| Compound | Symmetry | System | Theory | Remark | Result |
|---|---|---|---|---|---|
| tetragonal ClO4Sb2Yb | P4/mmm | - | BEEF-vdW | - | D(E) averaged from about 0.4 eV below to about 0.4 eV above EF 0.359 states/eV per atom |
| La2PtGe3 | Pmm2 | Ca substituting for La (next to 8 Ge and 4 Pt), 1 in 8 | WC | - | D(E) averaged from about 0.4 eV below to about 0.4 eV above EF 0.460 states/eV per atom |
| tetragonal AgAuInPd | I-4m2 | Cd_Pd, 20% Cd doping | DFT-PBEsol | - | D(E) averaged from about 0.4 eV below to about 0.4 eV above EF 0.336 states/eV per atom |
| rhombohedral Ag2NiO2 | R-3m | N_O, 25% N doping | DFT (LDA) | - | D(E) averaged from about 0.4 eV below to about 0.4 eV above EF 0.368 states/eV per atom; spin polarisation near the Fermi level 13.58 %; total magnetic moment per cell 0.378 μB; maximum site-projected spin moment 0.241 μB |
| tetragonal BiPd12Y3 | P4/mmm | Y_i⁰, supercell of 32 atoms | HISS | - | D(E) averaged from about 0.4 eV below to about 0.4 eV above EF 0.199 states/eV per atom |
| La3Rh2In3 | P-1 | - | DFT-r2SCAN | - | D(E) averaged from about 0.4 eV below to about 0.4 eV above EF 0.515 states/eV per atom |
| VZn7 | Fm-3m | - | DFT (LDA) | - | D(E) averaged from about 0.4 eV below to about 0.4 eV above EF 0.473 states/eV per atom |
| cubic AlGaPdRu | F-43m | Si_Ga, on 1 of 8 sublattice sites | DFT-PBEsol | - | D(E) averaged from about 0.4 eV below to about 0.4 eV above EF 0.405 states/eV per atom |
| tetragonal MgSc4Y5 | P4/mmm | Mg_i⁰, supercell of 40 atoms | DFT-PBEsol | - | D(E) averaged from about 0.4 eV below to about 0.4 eV above EF 1.439 states/eV per atom |
| Fe2IrCo5 | I4/mmm | neutral Fe vacancy, 32-atom cell | DFT-PBEsol | - | D(E) averaged from about 0.4 eV below to about 0.4 eV above EF 1.063 states/eV per atom; spin polarisation near the Fermi level -48.78 %; total magnetic moment per cell 57.48 μB; maximum site-projected spin moment 2.760 μB |
| cubic CuPdScSn | F-43m | - | DFT-HSE06 | - | D(E) averaged from about 0.4 eV below to about 0.4 eV above EF 0.241 states/eV per atom |
| tetragonal Ba4BiSe2 | I41/amd | - | r2SCAN+D3(BJ)-ATM | - | D(E) averaged from about 0.4 eV below to about 0.4 eV above EF 0.647 states/eV per atom |
| orthorhombic Al3Nb2Pt3 | Pmmn | - | DFT-HSE06 | - | D(E) averaged from about 0.4 eV below to about 0.4 eV above EF 0.458 states/eV per atom; modulus of rigidity (Hill average) 85.31 GPa; VRH Young's modulus 222.2 GPa; Voigt-Reuss-Hill Poisson ratio ν_VRH 0.302; polycrystalline longitudinal sound velocity 5.151 km s⁻¹; transverse wave speed cT in a polycrystalline solid 2.742 km s⁻¹ |
| tetragonal Au6Mg | P4/mmm | v_Au⁰ (8-fold site), supercell of 28 atoms | r2SCAN+SOC | - | D(E) averaged from about 0.4 eV below to about 0.4 eV above EF 0.269 states/eV per atom |
| rhombohedral Ge8MoRu6W | R3 | - | AM05 | - | D(E) averaged from about 0.4 eV below to about 0.4 eV above EF 0.614 states/eV per atom |
| hexagonal niobium diboride | P63/mmc | - | DFT-r2SCAN | - | D(E) averaged from about 0.4 eV below to about 0.4 eV above EF 0.114 states/eV per atom |
| cubic CaSnZn | F-43m | Ca_Sn⁰, supercell of 24 atoms | DFT (LDA) | - | D(E) averaged from about 0.4 eV below to about 0.4 eV above EF 0.304 states/eV per atom |
| B20 PtAl | P213 | In substituting for Pt, 1 in 16 | DFT-r2SCAN | - | D(E) averaged from about 0.4 eV below to about 0.4 eV above EF 0.188 states/eV per atom |
| monoclinic scandium monosilicide | P21/m | - | DFT-PBEsol | - | D(E) averaged from about 0.4 eV below to about 0.4 eV above EF 0.530 states/eV per atom |
| tetragonal Ge3SrZn4 | P4/mmm | v_Ge⁰ (5-fold site), supercell of 32 atoms | r2SCAN+SOC | - | D(E) averaged from about 0.4 eV below to about 0.4 eV above EF 0.217 states/eV per atom |
| orthorhombic Al2InIr2NiTi3 | Amm2 | - | r2SCAN+rVV10 | - | D(E) averaged from about 0.4 eV below to about 0.4 eV above EF 0.352 states/eV per atom |
| NbMo3Se4Te4 | P3m1 | Cr substituting for Mo (next to 6 Se), 1 in 9 | DFT-r2SCAN | doubtful: the cells may be in different spin or electronic states, so their differences needn't come from the stated change | D(E) averaged from about 0.4 eV below to about 0.4 eV above EF 0.261 states/eV per atom; spin polarisation near the Fermi level -8.70 %; total magnetic moment per cell 2.507 μB |
| orthorhombic Al6Co5Ru | Cmmm | - | DFT-r2SCAN | - | D(E) averaged from about 0.4 eV below to about 0.4 eV above EF 0.272 states/eV per atom |
| Fe4Pt5 | I4/mmm | neutral Fe vacancy, 27-atom cell | DFT-r2SCAN | - | D(E) averaged from about 0.4 eV below to about 0.4 eV above EF 0.701 states/eV per atom; spin polarisation near the Fermi level -43.37 %; total magnetic moment per cell 41.34 μB; maximum site-projected spin moment 3.393 μB |